m-ZrO2, Cu at the Zr position (CuZr), total magnetization (μB): 1 for q = 0, 0 for q = -1 / DD-r2SCAN (remark: the spin is unsure; a lower electronic state was found; such values missed their lab check) / reorganisation energy λ for q = 0, starting at the q = -1 equilibrium geometry 1.30 eV / Huang–Rhys factor in charge state 0, starting from the geometry of charge state -1 33 / effective vibrational energy ħΩ of the charge 0 state along the 0/-1 configuration coordinate 35 meV / reorganisation energy λ for q = -1, starting at the q = 0 equilibrium geometry 1.52 eV / Huang–Rhys factor in charge state -1, starting from the geometry of charge state 0 36 / effective vibrational energy ħΩ of the charge -1 state along the 0/-1 configuration coordinate 38 meV
bixbyite In2O3 in Ia-3, Mo on In's site next to interstitial H, on the In site with 6 O neighbours at a mean 2.19 Å, net spin 1 μB at charge +3 and 2 μB at charge +2 / DD-r2SCAN (remark: a lower electronic state was found; the pair isn't bound at some charges; such values missed their lab check) / reorganisation energy λ for q = +3, starting at the q = +2 equilibrium geometry 1.08 eV / Huang–Rhys factor in charge state +3, starting from the geometry of charge state +2 22 / effective vibrational energy ħΩ of the charge +3 state along the +3/+2 configuration coordinate 45 meV / reorganisation energy λ for q = +2, starting at the q = +3 equilibrium geometry 1.16 eV / Huang–Rhys factor in charge state +2, starting from the geometry of charge state +3 25 / effective vibrational energy ħΩ of the charge +2 state along the +3/+2 configuration coordinate 42 meV
cubic Y2O3 in Ia-3, Bi at the Y position (BiY), 6-fold O-coordinated Y site, mean distance 2.28 Å, total magnetic moment 0 μB for q = -2 and 1 μB for q = -3, metastable configuration for q = -3 / hybrid DFT (HSE06) (remark: one charge is never the lowest (negative U); one charge would lose its carrier to a band; such values missed their lab check) / reorganisation energy λ for q = -2, starting at the q = -3 equilibrium geometry 1.51 eV / Huang–Rhys factor in charge state -2, starting from the geometry of charge state -3 59 / effective vibrational energy ħΩ of the charge -2 state along the -2/-3 configuration coordinate 22 meV / effective vibrational energy ħΩ of the charge -3 state along the -2/-3 configuration coordinate 19 meV
wurtzite AlN, O at the N position (ON), total magnetization (μB): 0 for q = +1, 1 for q = 0 / HISS (remark: one charge is never the lowest (negative U); from an extrapolated curve; such values missed their lab check) / reorganisation energy λ for q = 0, starting at the q = +1 equilibrium geometry 1.46 eV / Huang–Rhys factor in charge state 0, starting from the geometry of charge state +1 24
4H-SiC, pair made of interstitial H and P at the C position (H_{i}–P_{C}), cubic-like C lattice site (k), N↑ − N↓ = 0 at charge +2 and 1 at charge +1 (moments in μB), local-minimum but not lowest-energy structure at charge +1 / DD-r2SCAN (remark: one charge is never the lowest (negative U); it has rearranged away from the named sites; the pair isn't bound at some charges; such values missed their lab check) / reorganisation energy λ for q = +2, starting at the q = +1 equilibrium geometry 0.50 eV / Huang–Rhys factor in charge state +2, starting from the geometry of charge state +1 8.7 / effective vibrational energy ħΩ of the charge +2 state along the +2/+1 configuration coordinate 51 meV / effective vibrational energy ħΩ of the charge +1 state along the +2/+1 configuration coordinate 53 meV / free-to-bound emission linewidth at 0 K (hole capture in charge state +1) 0.38 eV
MgO in Fm-3m, Ni at the Mg position (NiMg), total magnetization (μB): 0 for q = +2, 1 for q = +1 / DFT (r2SCAN) (remark: such values missed their lab check) / reorganisation energy λ for q = +2, starting at the q = +1 equilibrium geometry 1.10 eV / Huang–Rhys factor in charge state +2, starting from the geometry of charge state +1 16 / effective vibrational energy ħΩ of the charge +2 state along the +2/+1 configuration coordinate 59 meV / reorganisation energy λ for q = +1, starting at the q = +2 equilibrium geometry 1.27 eV / Huang–Rhys factor in charge state +1, starting from the geometry of charge state +2 19 / effective vibrational energy ħΩ of the charge +1 state along the +2/+1 configuration coordinate 60 meV
zinc-blende InAs, interstitial Co (Co_{i}) / hybrid DFT (HSE06) (remark: a lower state may be missing; a charge may not be stable; unreliable, as a larger cell changes the relaxation energy greatly; this method missed its lab check on levels) / Franck–Condon shift for electron capture at charge +2 0.16 eV / ⟨ħω⟩ (e⁻ capture, initial q = +2) 21 meV
ZnGaInO4 in P2/m, pair made of Sn at the In position and N at the O position (SnIn–NO), ordered cation sublattice, In site [6 O, avg. 2.19 Å] and O site [1 Ga + 3 In, avg. 2.15 Å], net moment 1 μB (charge +1) and 0 μB (charge 0) / DFT (r2SCAN) (remark: the pair isn't bound at some charges; from an extrapolated curve; such values missed their lab check) / reorganisation energy λ for q = +1, starting at the q = 0 equilibrium geometry 0.70 eV / Huang–Rhys factor in charge state +1, starting from the geometry of charge state 0 21
zinc-blende GaAs, pair made of interstitial H and O at the As position (H_{i}–O_{As}), total magnetic moment 1 μB for q = +1 and 0 μB for q = 0, metastable configuration at q = 0 / DFT (r2SCAN) (remark: one charge is never the lowest (negative U); it has rearranged away from the named sites; such values missed their lab check) / reorganisation energy λ for q = 0, starting at the q = +1 equilibrium geometry 0.53 eV
diamond cubic Si, substitutional Ir dopant (IrSi), total magnetization (μB): 0 for q = +1, 1 for q = 0 / DFT (r2SCAN) (remark: such values missed their lab check) / reorganisation energy λ for q = +1, starting at the q = 0 equilibrium geometry 0.12 eV / Huang–Rhys factor in charge state +1, starting from the geometry of charge state 0 7.5 / effective vibrational energy ħΩ of the charge +1 state along the +1/0 configuration coordinate 16 meV / reorganisation energy λ for q = 0, starting at the q = +1 equilibrium geometry 0.07 eV / Huang–Rhys factor in charge state 0, starting from the geometry of charge state +1 4.6 / effective vibrational energy ħΩ of the charge 0 state along the +1/0 configuration coordinate 16 meV
A-type La2O3, Ni at the La position (NiLa), total magnetization (μB): 4 for q = +1, 3 for q = 0 / DFT (r2SCAN) (remark: the same atoms are lower as another defect; from an extrapolated curve; such values missed their lab check) / reorganisation energy λ for q = +1, starting at the q = 0 equilibrium geometry 0.53 eV / Huang–Rhys factor in charge state +1, starting from the geometry of charge state 0 15
rutile TiO2 in P42/mnm, Rh on Ti's site, net spin 2 μB at charge +1 and 1 μB at charge 0, in a metastable form at charge +1 and 0 / HISS (remark: depends on the cell's size; such values missed their lab check) / reorganisation energy λ for q = +1, starting at the q = 0 equilibrium geometry 0.78 eV / Huang–Rhys factor in charge state +1, starting from the geometry of charge state 0 17 / effective vibrational energy ħΩ of the charge +1 state along the +1/0 configuration coordinate 36 meV / reorganisation energy λ for q = 0, starting at the q = +1 equilibrium geometry 0.87 eV / Huang–Rhys factor in charge state 0, starting from the geometry of charge state +1 20 / effective vibrational energy ħΩ of the charge 0 state along the +1/0 configuration coordinate 35 meV